[r2SCAN+rVV10] free-standing Hf0.5Zr0.5O2 slab (parent phase: monoclinic P21/c, orientation: (-111), cation layers: 6), Hf and Zr in alternate planes, with 2 H2O taken up on each face, doped with 1 La for Hf and 1 interstitial H per 44 Å² cell, dopants in the outermost cation layer at the face with the higher vacuum level before doping (remark: not checked against measurements; sensitive to the arrangement of H): vacuum-level shift on doping at the face where the level was initially higher minus that at the face where it was initially lower = -0.22 eV
[r2SCAN on r2SCAN+rVV10 geometries] a free-standing (111) film of 6 cation layers cut from polar orthorhombic (Pca21) HfO2, polar axis c, with 1 × (OH⁻ added on the positive face and H⁺ added on the negative face), doped with 2 N for O and 1 O vacancy per 45 Å² cell, dopants in the outermost cation layer at the polarization's positive face (remark: not checked against measurements; includes a lasting rearrangement of the host; sensitive to the arrangement of H): vacuum-level step change ΔΔE_vac (doped minus undoped, positive minus negative side of the polarisation) = 0.04 eV
[r2SCAN on r2SCAN+rVV10 geometries] a free-standing (0001) film of 7 cation layers cut from wurtzite (P63mc) GaN, 2×2 cell, with 3 × (OH⁻ added on the positive face and H⁺ added on the negative face), doped with 1 Y for Ga per 35 Å² cell, dopants in the outermost cation layer at the polarization's positive face (remark: not checked against measurements; sensitive to the arrangement of H): vacuum-level step change ΔΔE_vac (doped minus undoped, positive minus negative side of the polarisation) = -0.01 eV
[PBEsol on r2SCAN+rVV10 geometries] substrate-free Hf0.5Zr0.5O2 film with a thickness of 6 cation layers, cut parallel to the (111) plane of the polar Pca21 crystal, polar axis c, Hf and Zr in alternate planes, with 1 × (OH⁻ added on the positive face and H⁺ added on the negative face), doped with 2 Gd for Hf and 1 O vacancy per 45 Å² cell, dopants in the middle layers (remark: not checked against measurements; the doped film is only metastable; sensitive to the arrangement of H; its sign can depend on which middle layer the dopants took): vacuum-level step change ΔΔE_vac (doped minus undoped, positive minus negative side of the polarisation) = 0.35 eV
[r2SCAN on r2SCAN+rVV10 geometries] a free-standing (001) film of 6 cation layers cut from polar orthorhombic (Pca21) Hf0.5Zr0.5O2, polar axis c, Hf and Zr in alternate planes, 1×2 cell, with 2 × (OH⁻ added on the positive face and H⁺ added on the negative face), doped with 1 Mg for Hf and 1 O vacancy per 53 Å² cell, dopants in the middle layers (remark: not checked against measurements; the doped film is only metastable; includes a rearrangement of a face; sensitive to the arrangement of H; its sign can depend on which middle layer the dopants took): vacuum-level step change ΔΔE_vac (doped minus undoped, positive minus negative side of the polarisation) = -0.37 eV
[LDA on r2SCAN+rVV10 geometries] substrate-free ZrO2 film with a thickness of 6 cation layers, cut parallel to the (001) plane of the polar Pca21 crystal, c-polar, 1×2 cell, 2 OH⁻ on the +P face and 2 H⁺ on the −P face, 1 La-for-Zr and 1 H interstitial per 53 Å² cell, dopants in the surface cation layer at the −P end (remark: not checked against measurements; sensitive to the arrangement of H): vacuum-level step change ΔΔE_vac (doped minus undoped, positive minus negative side of the polarisation) = 0.37 eV
[r2SCAN on r2SCAN+rVV10 geometries] substrate-free Hf0.5Zr0.5O2 film with a thickness of 6 cation layers, cut parallel to the (001) plane of the polar Pca21 crystal, c as polar axis, alternating Hf and Zr planes, 1×2 cell, positive face terminated by 2 OH⁻ and negative face by 2 H⁺, 2 Sc for Hf with 1 O vacancy per cell of 53 Å², dopants in the outermost cation layer on the negative side (remark: not checked against measurements; sensitive to the arrangement of H): vacuum-level step change ΔΔE_vac (doped minus undoped, positive minus negative side of the polarisation) = 0.07 eV
[LDA on r2SCAN+rVV10 geometries] free-standing Hf0.5Zr0.5O2 slab (parent phase: monoclinic P21/c, orientation: (001), cation layers: 6), Hf/Zr alternating planes, 2×1 cell, bare surfaces, 1 Zn_Hf and 1 V_O per 53 Å² cell, dopants in the central layers (remark: not checked against measurements; its sign can depend on which middle layer the dopants took): vacuum-level shift on doping at the face where the level was initially higher minus that at the face where it was initially lower = 0.23 eV